Computed values

phenol adsorbed on Ir(111), with a quarter layer of O in fcc hollows (2×2), coverage 0.98 × 10¹⁴ cm⁻², molecular state; vdW-DF2 (remark: not checked against measurements; a bond of the surface opens); adsorption energy (negative if bound): 0.24 eV
Ga(NMe2)3 adsorbed on hydroxylated β-Ga2O3(010), with 5.8 terminal OH and 5.8 bridging OH per nm², coverage 0.73 per nm², intact; r2SCAN+rVV10 (remark: not checked against measurements; counts from the monomer, though the vapour can be largely dimers; at best metastable, as a reacted form is lower in r2SCAN+rVV10); adsorption energy (negative if bound): -1.96 eV
BuOH adsorbed on bare RuO2(110), coverage 0.85 × 10¹⁴ cm⁻², molecular state; vdW-DF2 (remark: the same calculation in r2SCAN+rVV10 missed its lab check); adsorption energy (negative if bound): -1.68 eV
Mo(CO)₆* on H-precovered Mo(110), 11.4 H nm⁻², A = 1.75 nm²; rev-vdW-DF2 (remark: this method missed its lab check on clean surfaces); adsorption energy (negative if bound): -3.77 eV; change in adsorption energy from the clean surface (positive if weaker): 0.92 eV
Sn(NMe2)4 adsorbed on amorphous Si3N4 with 4.3 NH2 and 4.3 NH per nm², coverage 0.86 × 10¹⁴ cm⁻², molecular state; r2SCAN+rVV10 (remark: not checked against measurements; partly dissociated, with a bond stretched by over 18%; one small patch, and a learned potential made the glass; the surface is metastable, as it has a lower form; a bond of the surface opens); adsorption energy (negative if bound): -1.69 eV
Sn(NMe2)4 adsorbed on a free sheet of graphene, coverage 0.77 × 10¹⁴ cm⁻², molecular state; RPBE-D3//r2SCAN+rVV10 (remark: not checked against measurements); adsorption energy (negative if bound): -0.67 eV
H2O adsorbed on bare monoclinic ZrO2(-111), coverage 0.75 per nm², intact; RPA+rSE@PBEsol//r2SCAN+rVV10 (remark: not checked against measurements; at best metastable, as a reacted form is lower in r2SCAN+rVV10); adsorption energy (negative if bound): -1.28 eV
(3-dimethylaminopropyl)dimethylindium adsorbed on α-cristobalite SiO2(101) with 4.9 single silanols per nm², coverage 0.61 × 10¹⁴ cm⁻², molecular state; HSE06-D3//r2SCAN+rVV10 (remark: the same calculation in r2SCAN+rVV10 missed its lab check); adsorption energy (negative if bound): -0.88 eV
Al(CH3)F2 adsorbed on Rh(211); RPBE//rev-vdW-DF2 (remark: the same calculation in rev-vdW-DF2 missed its lab check; some starts fell apart, so it may be short-lived); adsorption energy (negative if bound): -1.04 eV; formation energy (against Al(s), CH4(g), HF(g) and H2(g)): -2.91 eV
CO/NiSi(111) adsorption system (Ni/Si-terminated, precovered with 13.0 Si atoms nm⁻²), A = 1.16 nm²; r2SCAN+rVV10//rev-vdW-DF2 (remark: the same calculation in rev-vdW-DF2 missed its lab check on clean surfaces); adsorption energy (negative if bound): -0.29 eV; change in adsorption energy from the clean surface (positive if weaker): 0.78 eV
Fe(CO)₅ adsorbate on the clean (111) surface of copper, coverage 1.14 × 10¹⁴ cm⁻², molecular state; vdW-DF2 (remark: the same calculation in r2SCAN+rVV10 missed its lab check; at best metastable, as a reacted form is lower in r2SCAN+rVV10); adsorption energy (negative if bound): -0.36 eV
InCl3 adsorbed on bare α-Al2O3(0001), coverage 0.73 per nm², intact; HSE06-D3//r2SCAN+rVV10 (remark: not checked against measurements; counts from the monomer, though the vapour can be largely dimers); adsorption energy (negative if bound): -5.05 eV
HBr on bare θ-TaN(0001) with an Ta outermost layer, coverage 1.12 × 10¹⁴ cm⁻², molecular state; RPBE (remark: the same calculation in r2SCAN+rVV10 missed its lab check; the surface is metastable, as it has a lower form; at best metastable, as a reacted form is lower in r2SCAN+rVV10); adsorption energy (negative if bound): -0.03 eV
BCl3 adsorbed on bare AlN(10-10), coverage 1.08 per nm², intact; ωB97M-V//r2SCAN+rVV10 (remark: not checked against measurements; at best metastable, as a reacted form is lower in r2SCAN+rVV10); adsorption energy (negative if bound): -0.84 eV
MoF₅ on Si-terminated tetragonal MoSi₂(112) with 7.3 preadsorbed H atoms per nm², A = 1.24 nm²; RPBE//rev-vdW-DF2 (remark: the same calculation in rev-vdW-DF2 missed its lab check on clean surfaces; the surface itself rearranges; the layer rearranges into a higher form than its reference, and a lower one may exist); adsorption energy (negative if bound): -1.07 eV; change in adsorption energy from the clean surface (positive if weaker): 0.66 eV
SiH3(NMe2) adsorbed on bare hexagonal La2O3(0001), coverage 0.83 per nm², intact; rev-vdW-DF2//r2SCAN+rVV10 (remark: not checked against measurements); adsorption energy (negative if bound): -0.97 eV